First-principles data

formula, symmetry, case, functional, remark, result
GePtSn2Sr, "I4mm, no. 107", -, optB88-vdW, -, density of states within about 0.2 eV of the Fermi level 0.286 states/eV per atom
La2SiZn, "P4/mmm, no. 123", -, rVV10+U, doubtful, density of states within about 0.2 eV of the Fermi level 0.571 states/eV per atom
AlMnNiRh, "Pmmm, no. 47", lattice fixed to that of MnRhNiGa, PBEsol, -, density of states within about 0.2 eV of the Fermi level 0.384 states/eV per atom; mean Fermi velocity 4.488 10⁵ m/s; spin polarisation near the Fermi level 6.61 %; largest spin moment on one atom 3.461 μB; magnetocrystalline anisotropy (positive for an easy axis) -0.102 meV/atom; magnetocrystalline anisotropy per volume (positive for an easy axis) -1.290 MJ/m³
Co2HfSi2, "I4/mmm, no. 139", -, HSE06, -, density of states within about 0.2 eV of the Fermi level 0.285 states/eV per atom
GeIr2SiSr, "I4mm, no. 107", -, PBEsol+SOC, -, density of states within about 0.2 eV of the Fermi level 0.275 states/eV per atom
CrHfN, "P4/nmm, no. 129", -1% uniaxial strain parallel to [001], r2SCAN, -, "density of states within about 0.2 eV of the Fermi level 0.511 states/eV per atom; energy relative to the unstrained cell 1.556 meV/atom; uniaxial stress, positive in tension -3.777 GPa"
Pb2SnTe4Zn, "P4/mmm, no. 123", -, HSE06, -, density of states within about 0.2 eV of the Fermi level 0.064 states/eV per atom
TiPdNi4, F-43m, +2.4% uniaxial strain along [001], r2SCAN, -, "density of states within about 0.2 eV of the Fermi level 0.971 states/eV per atom; energy relative to the unstrained cell 4.808 meV/atom; uniaxial stress, positive in tension 5.528 GPa"
AgAl3Ga3Sr, "P4mm, no. 99", -1% (100) biaxial strain, HSE06, doubtful, density of states within about 0.2 eV of the Fermi level 0.234 states/eV per atom
CrSi, Pm-3m, -, r2SCAN+SOC, -, "density of states within about 0.2 eV of the Fermi level 0.626 states/eV per atom; largest spin moment on one atom 1.904 μB; largest orbital moment on one atom, in size 0.011 μB"
Cu2F6Mn, "C2/m, no. 12", -, vdW-DF-C09, -, density of states within about 0.2 eV of the Fermi level 0.366 states/eV per atom; spin polarisation near the Fermi level 99.98 %; largest spin moment on one atom 3.566 μB
La2NiO6V, "R-3, no. 148", -, PBEsol, not the ground state, density of states within about 0.2 eV of the Fermi level 0.563 states/eV per atom; spin polarisation near the Fermi level 46.84 %; largest spin moment on one atom 1.401 μB
Cd2MgZn6, "C2/m, no. 12", -, HSE06, -, density of states within about 0.2 eV of the Fermi level 0.213 states/eV per atom
Mg5RhCu, P4/mmm, on the lattice of Mg5RhAg, PBEsol, -, density of states within about 0.2 eV of the Fermi level 0.434 states/eV per atom; shear modulus (Hill average) 25.34 GPa; Young's modulus (Hill average) 65.25 GPa; elastic constant C11 91.88 GPa; elastic constant C12 22.36 GPa; elastic constant C13 42.09 GPa
potarite (HgPd), "P4/mmm, no. 123", under +1.5% shear between [100] and [001], r2SCAN, -, density of states within about 0.2 eV of the Fermi level 0.259 states/eV per atom; mean Fermi velocity 10.33 10⁵ m/s; energy relative to the unstrained cell 0.827 meV/atom; shear stress 0.908 GPa
LiAu4, Immm, -, r2SCAN+rVV10, -, density of states within about 0.2 eV of the Fermi level 0.269 states/eV per atom
Fe5MnPt2, "I4/mmm, no. 139", -, LDA, -, density of states within about 0.2 eV of the Fermi level 1.400 states/eV per atom; spin polarisation near the Fermi level -18.17 %; largest spin moment on one atom 2.624 μB
AgSn, "Cmcm, no. 63", -, WC, -, density of states within about 0.2 eV of the Fermi level 0.376 states/eV per atom; mean Fermi velocity 10.12 10⁵ m/s
InPt2, "P6_3/mmc, no. 194", -1% (0001) biaxial strain, TPSS, -, density of states within about 0.2 eV of the Fermi level 0.274 states/eV per atom
MoSe3Te3W2, "P3m1, no. 156", at 2 GPa, rev-vdW-DF2, -, density of states within about 0.2 eV of the Fermi level 0.364 states/eV per atom
ScCdGa, P-6m2, on the lattice of ScAgGa, PBEsol, -, density of states within about 0.2 eV of the Fermi level 0.639 states/eV per atom; mean Fermi velocity 4.701 10⁵ m/s
Cr2MoN4V, "P-6m2, no. 187", -2.25% (0001) biaxial strain, vdW-DF2, -, "density of states within about 0.2 eV of the Fermi level 0.548 states/eV per atom; energy relative to the unstrained cell 18.25 meV/atom; mean in-plane stress, positive in tension -14.22 GPa"
gamma-zirconium monohydride, "P4_2/mmc, no. 131", +0.8% (001) biaxial strain, PBEsol, doubtful, density of states within about 0.2 eV of the Fermi level 0.540 states/eV per atom; mean Fermi velocity 3.197 10⁵ m/s
CLa2Pb2Ru2, "C2/m, no. 12", at 2 GPa, AM05, -, density of states within about 0.2 eV of the Fermi level 0.586 states/eV per atom
IrNiRu4, "P3m1, no. 156", -, r2SCAN+rVV10, -, density of states within about 0.2 eV of the Fermi level 0.897 states/eV per atom
As3Ir4La2Mn, "P-4m2, no. 115", -, PBEsol+SOC, not the ground state, "density of states within about 0.2 eV of the Fermi level 0.559 states/eV per atom; largest spin moment on one atom 2.256 μB; largest orbital moment on one atom, in size 0.058 μB"
Cs2I6NaV, "P-3m1, no. 164", -, WC, "doubtful: the average over energy may be far from the value at the Fermi level itself, and can even change the other way", density of states within about 0.2 eV of the Fermi level 0.729 states/eV per atom
Al6Ga2Mn, "P-62m, no. 189", -, LDA (VWN), -, density of states within about 0.2 eV of the Fermi level 0.347 states/eV per atom
CuPPt5, "P4/mmm, no. 123", +2.4% uniaxial strain parallel to [100], WC, -, density of states within about 0.2 eV of the Fermi level 0.798 states/eV per atom
Au2CCa4NRh2, "I4/mmm, no. 139", lattice fixed to that of Sr4Rh2Au2CN, r2SCAN+SOC, -, density of states within about 0.2 eV of the Fermi level 0.311 states/eV per atom
CoIr3, "Pm-3m, no. 221", +1.2% (001) biaxial strain, SCAN+rVV10, -, "density of states within about 0.2 eV of the Fermi level 1.258 states/eV per atom; mean Fermi velocity 4.340 10⁵ m/s; energy relative to the unstrained cell 8.376 meV/atom; mean in-plane stress, positive in tension 8.144 GPa"
BiCoLa4Sb, "Amm2, no. 38", "+3% [100] uniaxial strain, lateral dimensions fixed", r2SCAN, -, "density of states within about 0.2 eV of the Fermi level 0.667 states/eV per atom; energy relative to the unstrained cell 8.811 meV/atom; uniaxial stress, positive in tension 2.930 GPa"